Simulation summary

PBEsol on HSE06 geometries run on 4H-SiC, complex formed by Si on the C site and an Al-for-Si substitution (Si_C–Al_Si), 4H polytype, charge 0, spin 1/2, on the quasi-cubic site of C and the quasi-cubic site of Si, about C3v symmetry, nucleus: Si with 4 C at 1.90 Å, 3.2 Å from the atom with the most spin (remark: the isotropic part lacks core polarization) finished: isotropic ²⁹Si hyperfine coupling a = -23.9 MHz, axial ²⁹Si hyperfine coupling b (A∥ = a + 2b) = -0.32 MHz
HSE06 run on Si, complex formed by a substitutional S dopant and a substitutional As dopant (S_Si–As_Si), charge 0, spin 1/2, about Cs symmetry, nucleus: Si with 1 S at 2.28 Å and 3 Si at 2.33 to 2.36 Å, 3.95 Å from the atom with the most spin (remark: the cell is far too small for this state; the isotropic part lacks core polarization) finished: isotropic ²⁹Si hyperfine coupling a = -23.4 MHz, axial ²⁹Si hyperfine coupling b (A∥ = a + 2b) = -7.79 MHz